Calculated properties

r2SCAN with semicore states predicts that a Zn atom (bonded to 5 O at 1.97 to 2.12 Å) in non-crystalline InGaZnO4 formed by cooling at 3 kelvin per picosecond (defect-free quenched configuration #1) (remark: such values missed their lab check; a learned potential made the glass) has a nuclear quadrupole coupling constant C_Q of ⁶⁷Zn of 19.2 MHz.